Simulation summary

We ran r²SCAN on hexagonal Sc2BiAs in P63/mmc, #194 and found that its total magnetic moment per atom is 0.0 μB/atom.